Computed values

Within PET-OMat-S (machine-learned potential), PtPd₃Ge₄ (Pm) is found to have a formation energy of -0.46 eV per atom.
NiCu₃ (Fm3̄m) was studied in PET-OMat-S (machine-learned potential), where its lowest optical phonon at the zone centre (negative if imaginary) equals 183.1 cm⁻¹.
thorium titanate (ThTi₂O₆) (C2/m) (+1% uniaxial strain along [001]) was studied in DFT-PBEsol, where its hole mass (harmonic mean over directions) equals 1.296 m_e, its energy relative to the unstrained cell equals 0.913 meV/atom and its uniaxial stress, positive in tension equals 2.268 GPa.
Within PET-OMat-S (machine-learned potential), ZrNbRu₂Si₂ (Pm) (+1% biaxial strain in the (010) plane) is found to have a volume of 15.6 Å³ per atom.
TaZr₂N₃ (I4/mmm) was studied in WC, where its density of states within about 0.2 eV of the Fermi level equals 0.349 states/eV per atom.
Within PET-OMat-S (machine-learned potential), ScTaH₂ (Pmmm) (remark: without LO-TO splitting) is found to have a highest zone-center phonon of 1487 cm⁻¹.
Within hybrid DFT (HSE06), MoSSe (P-6m2) (+4.5% shear strain between [1-100] and [0001]) is found to have a calculated smallest direct gap of 1.215 eV.
KAlTe2 (I4/mcm) (+2% biaxial strain in the (001) plane) was studied in BLYP+D3, where its volume equals 34.9 Å³ per atom.
aluminum tantalate (AlTaO₄) (C2/m) was studied in HSE06@PBE, where its calculated smallest direct gap equals 6.267 eV.
MnFeTe₂ (P3̄m1) (+1% uniaxial strain along [0001], other dimensions held) was studied in CHGNet 0.3.0 (machine-learned potential), where its energy relative to the unstrained cell equals 0.580 meV/atom and its uniaxial stress, positive in tension equals 0.521 GPa.
PdNiGeSi (Pm) was studied in DFT-PBEsol, where its lattice constant a equals 5.459 Å, its lattice constant b equals 3.418 Å, its lattice constant c equals 5.920 Å, its density equals 7.993 g/cm³, its mean distance to the nearest neighbour equals 2.355 Å and its β of the conventional cell equals 90.44 °.
LiAg₃ (I4/mmm) (+0.5% biaxial strain in the (001) plane) was studied in DFT-PBEsol, where its strain normal to the (001) plane equals -0.647 %.
Within rev-vdW-DF2, Hf₂ZrSe₆ (P3̄m1) is found to have a calculated band gap of 0.30 eV.
Within DFT-PBEsol, EuZrS₂F₂ (P4mm) is found to have a magnetic moment of 1.11 μB per atom.
Within DFT (LDA), cadmium metastannate (CdSnO₃) (R32) is found to have an elastic constant C33 of 205.1 GPa, an elastic constant C44 of 52.05 GPa, a Poisson's ratio (Hill average) of 0.362, a longitudinal speed of sound in a polycrystal of 5.689 km/s, a transverse speed of sound in a polycrystal of 2.644 km/s and an elastic Debye temperature of 380.5 K. Measurements on CdSnO3 (perovskite structure, Pnma) find a longitudinal speed of sound of 6.33 km/s (polycrystal) and a transverse speed of sound of 3.38 km/s (polycrystal).
Within DFT-PBE, Li₂BiAsO₆ (R3) is found to have an electron effective mass of 0.47 electron masses.